crystal  space group  system  theory  remark  density of states within about 0.4 eV of the Fermi level [states/eV per atom]
Zr2In  P63/mmc, no. 194  neutral interstitial H (H_i), 36-atom cell  DFT (PBEsol)  -  0.976
Zr4TiIn5  P4/mmm, no. 123  -  DFT (PBEsol)  -  0.707
Nb5Te4  I4/m, no. 87  Cd-for-Nb substitution (Cd_Nb) (12-fold site), 1 in 15  optB88-vdW  -  0.693
ScAg2In  Fm-3m  Zn substituting for Ag, 1 in 16  r²SCAN+SOC  -  0.346
LaRu2Sb2  Cmme, no. 67  -  vdW-DF-cx  -  0.669
LuB2C  Pbam, no. 55  N-for-C substitution (N_C), 1 in 8  r²SCAN+SOC  -  0.180
HfRhAs  Pnma  -  optB86b-vdW  doubtful  0.254
Pt3In2  P63/mmc, no. 194  Bi-for-In substitution (Bi_In) (site 3 of 3), 1 in 16  r2SCAN meta-GGA  -  0.237